Calculated properties

[r²SCAN] HfPdTi intermetallic in Pnma, no. 62, at 10 GPa: D(E) averaged from about 0.4 eV below to about 0.4 eV above E_F = 0.913 states/eV per atom
[MACE-MPA-0 (machine-learned potential)] hexagonal diamond silicon in P6₃/mmc, no. 194, -1.5% biaxial strain in the (0001) plane: E_strain = 6.108 meV atom⁻¹, avg. in-plane stress (+ = tension) = -3.244 GPa
[GW (G0W0 from PBE)] ScInN2 in R-3m, -1.5% uniaxial strain along [0001]: calculated E_g^dir = 3.048 eV
[PET-OMAD-S (machine-learned potential)] scandium gallium tungsten oxide (Sc₃Ga₃WO₁₂) in R3, no. 146 (remark: without LO-TO splitting): highest Γ-point phonon frequency = 852 cm^-1